With r²SCAN-D4//PBE0-D3(BJ), we obtain for the gas-phase reaction Al(NCO)3 → Al(NCO)2 + NCO (remark: not checked against measurements) a BDE_298 of 495.2 kJ/mol.
With LAK on r²SCAN geometries, we obtain for a Ga atom (bonded to 4 O; 2.78 Å from the defect) at an O vacancy holding two H (charge 0; as two H on metals; the missing O was bonded to 1 In, 1 Ga and 2 Zn; nearest metals Zn at 1.9 Å, Ga at 1.9 Å, Zn at 2.2 Å, In at 2.8 Å and Ga at 3.4 Å) in non-crystalline In–Ga–Zn oxide with [In]:[Ga]:[Zn] = 3:1:2 (remark: such values missed their lab check; a learned potential made the glass) a ⁷¹Ga NMR quadrupolar coupling parameter C_Q of 21.0 MHz.
With r²SCAN + Boltzmann transport with a constant mean free path, we obtain for rhombohedral Y₄Rh₉Si₅ (R3̄m) (cell and coordinates from the r²SCAN meta-GGA) (remark: not checked against measurements) a three-axis-averaged transverse orbital Δρ/ρ(0) at Bℓ = 100 T nm (ℓ the mean free path) of 4.0 %, a three-axis-averaged transverse orbital Δρ/ρ(0) at Bℓ = 1000 T nm (ℓ the mean free path) of 78 %, an orbital Δρ∥/ρ0 averaged over three axes at Bℓ = 100 T·nm of 1.7 % and an orbital Δρ∥/ρ0 averaged over three axes at Bℓ = 1000 T·nm of 33 %.
Calculations on hexagonal YPdIn (P6̄2m) (cell and coordinates from the r²SCAN meta-GGA) with r²SCAN+SOC + Boltzmann transport with a constant mean free path (remark: the same calculation in r2SCAN missed its lab check; may not be converged; so anisotropic that a polycrystal's value can lie far from the mean) yield an apparent carrier density 1/(e·abs(⟨RH⟩)) at 295 K of 2.33 ×10²² cm⁻³ and a Hall-effect mobility at 295 K per nm of carrier mean free path of 1.60 cm²/(V s).
Calculations on AlCl3 adsorbed on graphite(0001) (molecular adsorption, coverage 0.77 nm⁻²) with r²SCAN+rVV10 (remark: not checked against measurements; counts from the monomer, though the vapour can be largely dimers) yield an electronic adsorption energy ΔE_ads, exothermic negative of -0.57 eV.
Calculations on Cᵢ in zincblende SiGe (an ordered alloy, charge +1, spin 1/2, about C2v symmetry, nucleus: Si with 4 Ge at 2.39 to 2.40 Å, 9.17 Å from the atom with the most spin, mean of 4 alike) with PBEsol on HSE06 geometries (remark: sensitive to the k-mesh; the isotropic part lacks core polarization) yield a ²⁹Si isotropic hyperfine coupling constant of -2.75 MHz and an anisotropic HF interaction constant b for ²⁹Si (defined by A∥ = a + 2b) of -0.45 MHz.
Calculations on HCOOH(a) → CHOH(a) + O(a) on the Mo(110) surface with a preadsorbed oxygen density of 10.7 atoms/nm² (supercell area of 1.12 nm²) with harmonic transition-state theory on r²SCAN+rVV10//rev-vdW-DF2 (remark: the same calculation in rev-vdW-DF2 missed its lab check on clean surfaces' barriers; the layer has a lower arrangement that the search missed; the barrier may be far too high, as the path may not begin at the reactant's lowest pose; counts from the reactant's rearranged layer; the top may be too high, as its layer is in a higher form than the reactant's; any barrier to entering the layer is left out) yield a log10(reaction probability per collision from the gas) at 300 °C, site blocking by the layer ignored of -4.1.
Calculations on Co_Si in 4H-SiC (global-minimum configuration found for each charge state) with hybrid DFT (HSE06) (remark: not checked against measurements) yield a relaxation volume of the defect with charge -2, electron chemical potential at the VBM of 5.4 Å3, a relaxation volume at charge -2, Fermi level at the bottom of the conduction band of 4.7 Å3, a dΔE_f/dε for (001) in-plane biaxial strain (positive in tension), q = -2, εF = 0 at the VBM of -75 meV/% and a dE^f/dε under [100] uniaxial tension, charge state -2, EF = EV of -30 meV/%.
Calculations on the gas-phase dissociative electron attachment e⁻ + Ru(O)H2 → Ru(O)H⁻ + H with PBE0-D3(BJ)//ωB97X-D3(BJ) (remark: not checked against measurements; a ground state's spin is unsure) yield a thermochemical threshold at 0 K of 1.39 eV.
With r²SCAN+rVV10, we obtain for a 180° domain wall of (010) orientation in ZrO₂ in its polar orthorhombic Pca2_1 structure (Pbca-like wall (tetragonal pattern reversed, polar layers in register), -2% biaxial strain across the polar axis) (remark: not checked against measurements) a calculated band gap (of a single domain, on the supercell's k-mesh) of 4.38 eV, a calculated band gap (with the walls, on the supercell's k-mesh) of 4.35 eV, a VBM position relative to the single-domain VBM of 0.00 eV and an Ec − Ec(single domain) of -0.04 eV.
With harmonic transition-state theory on r²SCAN+rVV10//rev-vdW-DF2, we obtain for *SiCl₃ → *SiCl₂ + *Cl over Co(0001) (remark: the same calculation in rev-vdW-DF2 missed its lab check on barriers) a log₁₀ of the forward rate constant kf (s⁻¹) at 200 °C of 12.2, a log₁₀ of the forward rate constant kf (s⁻¹) at 300 °C of 12.2, a log₁₀ of the forward rate constant kf (s⁻¹) at 400 °C of 12.3 and a base-10 logarithm of the per-site reverse rate constant in s⁻¹ at 300 °C and unit coverages of 6.7.
Calculations on polar orthorhombic (Pca21) HfO2 with Al on 6.25% of the cation sites and F on 3.12% of the anion sites (stress-free, one quasi-random Hf30Al2O62F2 cell, uniform polarization reversal with oxygen crossing the cation planes, through Pbcm) with DFT (r2SCAN) (remark: not checked against measurements) yield a ΔEsw (switching barrier) of 166.3 meV per formula unit, an E_reversed − E_initial (dopants fixed in place) of 6.1 meV per formula unit and a half the switched polarization along c of 73.4 μC/cm2.
With PBE0-D3(BJ)/SMD//B3LYP-D4 with no outer waters, we obtain for the aqueous conversion of [Fe(NH3)5(H2O)]²⁺ (octahedral, quintet) to [Fe(NH3)5]²⁺ (trigonal bipyramidal, quintet) (liquid water as the balancing species) (remark: not checked against measurements) a standard ΔG at 25 °C of 2.6 kJ/mol.
With PW6B95-D3(BJ)//ωB97X-D3(BJ), we obtain for the gas-phase reaction HfCp2Cl2 + C6H5OH → Hf(OC6H5)CpCl2 + CpH (second reactant: a molecular model of a phenolic hydroxyl; surface modeled: an oxidised carbon mask, or a resist) (remark: not checked against measurements; part of the path wasn't followed, so the barrier may be higher) a 298 K activation enthalpy for the singlet channel measured from the separated-reactant asymptote of 74.6 kJ/mol.
With HSE06-D3(BJ)//r²SCAN+rVV10, we obtain for the etch step CCl4(g) → CCl3 (near the surface, with no covalent bond to it) + Cl (on 1 Al), where the CCl3 is held as a cation (CCl4 breaking its C-Cl bond) on unmodified α-Al₂O₃(0001) surface (1.37 nm² supercell) (remark: not checked against measurements; the product is barely a minimum) a ΔE from the separated reactants to the product of -0.40 eV.
With DFT (r2SCAN), we obtain for Mn solute atom at the [001] symmetric tilt Σ5 (310) grain boundary in face-centred cubic Ir (solute swapped for an Ir atom 1.8 Å from the plane of the boundary, one per 0.94 nm² of boundary area) (remark: this method missed its lab check) an energy of the segregated solute minus that of the solute on a substitutional site in bulk Ir of 0.03 eV.